Computed values

the reaction Hf(NH2)Cp2Cl* → HfCp2Cl* + NH2* on Hf/N-terminated HfN(100) | RPBE//rev-vdW-DF2 | activation barrier from the adsorbed reactant 0.89 eV